We ran RPBE at r²SCAN's lattice on the $\mathrm{Be_{i}}$–$\mathrm{Ca_{Ga}}$ pair in wurtzite gallium nitride (P6$_{3}$mc, no. 186) (q = +1, point group C1, approximately Cs) (remark: further local modes may be missing) and found that its length of the shortest Be–N bond at the defect center is 1.600 angstrom.